Calculations on CaPbMnBr₆ (P3̄1c) with r2SCAN+U+rVV10 yield a calculated E_gap of 3.54 eV.